Calculated properties

pyrite-type PtP2 (Pa-3) by Boltzmann transport at a constant relaxation time (r2SCAN's bands fitted to HSE06's, with spin-orbit coupling) => inertial (conductivity) effective mass at 10²¹ holes/cm³ and 600 K 0.31 m_0, CRTA Seebeck coefficient α at a p-type doping level of 10²¹ cm⁻³ and 600 K 80 μV K⁻¹, thermoelectric power factor (PF) anisotropy ratio, best/worst axis, with electron doping optimized for the best axis (T = 600 K) 1.0, thermoelectric power factor (PF) anisotropy ratio, best/worst axis, with hole doping optimised for the best axis (T = 600 K) 1.0, Fermi surface complexity factor at an electron concentration of 10²¹ cm⁻³ and 600 K 4.7, p-type Fermi surface complexity factor Nv*K* (10²¹ cm⁻³, 600 K) 9.6
kesterite Cu2ZnGeS4 (I-4) by Boltzmann transport at a constant relaxation time (r2SCAN's bands fitted to HSE06's, with spin-orbit coupling) => inertial (conductivity) effective mass at 10²¹ holes/cm³ and 600 K 1.11 m_0, CRTA Seebeck coefficient α at a p-type doping level of 10²¹ cm⁻³ and 600 K 134 μV K⁻¹, thermoelectric power factor (PF) anisotropy ratio, best/worst axis, with electron doping optimized for the best axis (T = 600 K) 3.2, thermoelectric power factor (PF) anisotropy ratio, best/worst axis, with hole doping optimised for the best axis (T = 600 K) 1.0, Fermi surface complexity factor at an electron concentration of 10²¹ cm⁻³ and 600 K 1.5, p-type Fermi surface complexity factor Nv*K* (10²¹ cm⁻³, 600 K) 3.6